Q: What does DFT-r2SCAN give for Pd5Si (C2/m, no. 12)?
A: The bulk modulus is 176 GPa.

Q: What does DFT-r2SCAN give for CuCaP (P6_3/mmc, no. 194)?
A: The bulk modulus is 80 GPa.

Q: What does r2SCAN+rVV10 give for Ge2SiAs3 (C2/m, no. 12)?
A: The bulk modulus is 33 GPa.

Q: What does DFT-r2SCAN give for Ni2Gd7Te2 (Imm2, no. 44)?
A: The bulk modulus is 58 GPa.